Calculated properties

CaRhGaGe2 [I-4m2] | r2SCAN | enthalpy of formation -0.54 eV/atom
tetragonal VFeCo₂ [P4/mmm] | r2SCAN | enthalpy of formation -0.04 eV/atom
orthorhombic cobalt difluoride (CoF₂) [Pnma] | r²SCAN+U | enthalpy of formation -2.32 eV/atom [measured: CoF2 (P42/mnm): formation enthalpy -692 kJ/mol (single crystal, 298 K)]
ZrPd6Zn [P4/mmm] | r2SCAN | enthalpy of formation -0.62 eV/atom
C11H11NO4 [P21] | r²SCAN+rVV10 | enthalpy of formation -0.33 eV/atom
monoclinic Ba₂Ca₂Rh [C2/m] | r²SCAN+rVV10 | enthalpy of formation -0.17 eV/atom
TlCdZnCl5 [C2/c] | r²SCAN+rVV10 | enthalpy of formation -1.37 eV/atom
orthorhombic Sc₂RhCuAl₄ [Amm2] | r2SCAN | enthalpy of formation -0.70 eV/atom
monoclinic Mg₃AgGa [C2/m] | r2SCAN | enthalpy of formation -0.12 eV/atom
monoclinic PuTiO₃Cl [C2/m] | r²SCAN+U | enthalpy of formation -3.25 eV/atom
CsBe2MnCl8 [P-1] | r²SCAN+U+rVV10 | enthalpy of formation -1.61 eV/atom
monoclinic RbTl₃In₂Br₆ [C2/m] | r²SCAN+rVV10 | enthalpy of formation -1.01 eV/atom
tetragonal Sr₂CaInO [P4/mmm] | r²SCAN+rVV10 | enthalpy of formation -1.53 eV/atom
monoclinic Pb₂RuF₈ [C2/m] | r2SCAN | enthalpy of formation -2.34 eV/atom
CuAu-ordered Ga₂SbAs [P4̄m2] | r²SCAN+rVV10 | enthalpy of formation -0.29 eV/atom
trigonal Fr₂PuCl₆ [P3̄m1] | r²SCAN+rVV10 | enthalpy of formation -2.33 eV/atom
triclinic C₈H₁₈BrNO₂SZn [P1̄] | r²SCAN+rVV10 | enthalpy of formation -0.31 eV/atom
monoclinic Ba₂BiCmO₆ [P2₁/c] | r2SCAN | enthalpy of formation -2.57 eV/atom
LiPu3Cl8 [R-3m] | r²SCAN+rVV10 | enthalpy of formation -2.36 eV/atom
tetragonal CeMo₂Si₂C [P4/mmm] | r2SCAN | enthalpy of formation -0.54 eV/atom
monoclinic Cu₂Au₈Zn [C2/m] | r2SCAN | enthalpy of formation -0.06 eV/atom
tetragonal ZrPt₂Au [I4/mmm] | r2SCAN | enthalpy of formation -0.91 eV/atom
rhombohedral Cu₃MgFe₂O₈ [R3̄m] | r²SCAN+U | enthalpy of formation -1.34 eV/atom
tetragonal FrRbHgF₄ [I4mm] | r2SCAN | enthalpy of formation -2.37 eV/atom
orthorhombic Mg₈In₃Sn₂ [Cmmm] | r2SCAN | enthalpy of formation -0.13 eV/atom
antiperovskite Gd₃AlC | r2SCAN | enthalpy of formation -0.39 eV/atom
RbMgCoCl5 [C2/c] | r²SCAN+U+rVV10 | enthalpy of formation -1.75 eV/atom
monoclinic Y₆C₃OS₂ [C2/m] | r2SCAN | enthalpy of formation -1.61 eV/atom
tetragonal WMoRh [I4mm] | r2SCAN | enthalpy of formation -0.03 eV/atom
orthorhombic BaLaPd₁₀ [Pmmm] | r2SCAN | enthalpy of formation -0.48 eV/atom
tetragonal Sc₁₂In₃Ga [P4/mmm] | r2SCAN | enthalpy of formation -0.36 eV/atom
orthorhombic Eu₃SiO₆ [Cmc2₁] | r2SCAN | enthalpy of formation -3.30 eV/atom